First-principles data

Calculations on the point defect As_{Cu} in cubic copper [Fm-3m] with r2SCAN + defect scattering theory yield a residual resistivity in the dilute limit of 6.17 μΩ cm per at.%.
Calculations on the point defect P_{i} in cubic cobalt monosilicide [P213] with PBEsol + defect scattering theory (remark: not checked against measurements; only the initial slope, as a whole at.% may add far less; may not be converged with the cell's size; a host atom left its site as it relaxed) yield a residual resistivity in the dilute limit of 2010 μΩ cm per at.%.
With r2SCAN + defect scattering theory, we obtain for the point defect P_{i} in cubic nickel monoaluminide [Pm-3m] (remark: not checked against measurements; may depend on the cell's size) a residual resistivity in the dilute limit of 13.6 μΩ cm per at.%.
With LAK + defect scattering theory, we obtain for the point defect Si_{Hf} in tetragonal dihafnium silicide [I4/mcm] (remark: not checked against measurements) a residual resistivity in the dilute limit (averaged over directions) of 24.6 μΩ cm per at.%.